Computed values

Crystal  Symmetry  Method  λ_dip (reflectance) [nm]  Reflectance at the local minimum of the reflection spectrum [%]
lanthanum iridium indium antimonide La2Ir4InSb3  No. 115  r²SCAN  630  43
Nb3PTe3  No. 176  r²SCAN  460  34
niobium nickel phosphide NbNiP2  No. 194  r²SCAN  440  37
La6SbAs2P3  No. 12  r2SCAN+rVV10  520  30